Calculated properties

At the rSCAN level, ReWS4 (space group P-6m2) (in the WReSe4 lattice) shows a DOS near EF (about ±0.2 eV) of 0.386 states/eV per atom.
At the RPBE level, PdIr2 (space group I4/mmm) (under uniaxial strain of -3% in the [001] direction) shows a DOS near EF (about ±0.2 eV) of 1.254 states/eV per atom.
According to PBE, CsCl-type AuLu ((111) biaxial strain, ε∥ = -3%, ε⊥ = 0) has a DOS near EF (about ±0.2 eV) of 0.473 states/eV per atom, an average Fermi velocity of 7.342 10⁵ m/s, a strain energy Es of 30.11 meV atom⁻¹ and an average in-plane stress (tensile positive) of -7.684 GPa.
At the LDA (VWN) level, Ga2PSb (space group P3m1) shows a DOS near EF (about ±0.2 eV) of 0.057 states/eV per atom.